First-principles data

Within r²SCAN on HSE06 geometries, the complex formed by a hydrogen interstitial and hafnium-site tantalum in baddeleyite-type hafnium(IV) oxide (charge -1, spin 1/2, about C1 symmetry, nucleus: Hf with 7 O at 2.06 to 2.23 Å, 3.95 Å from the atom with the most spin) (remark: hardly checked against measurements for such a metal; the isotropic part lacks core polarization) is found to have a ¹⁷⁷Hf Fermi contact hyperfine interaction of 7.05 MHz and a ¹⁷⁷Hf dipolar HFC A_dip (A∥ = A_iso + 2A_dip) of 0.41 MHz.
The band of the Si-O stretch of OH bonded to Hf and Si (one mode per cell) at the reacting site after the step O-HfCl3* + H2O2 → O-HfCl2(OOH)* + HCl (earlier: HfCl4 binds at O-H and loses Cl as HCl) on α-cristobalite SiO2(101) with 4.9 single silanols per nm² (1.6 nm² cell) was studied in r²SCAN+rVV10 (remark: not checked against measurements; the product may have lower forms; less sure, as it couples to atoms that were held), where its out-of-plane IR intensity per cell equals 34 km/mol.